| compound | symmetry | system | method | CBM effective mass [m0] |
|---|---|---|---|---|
| ZrTi2O6 | C2, No. 5 | biaxial ε_∥ = -1.5%, (100) plane | LDA | 1.31 |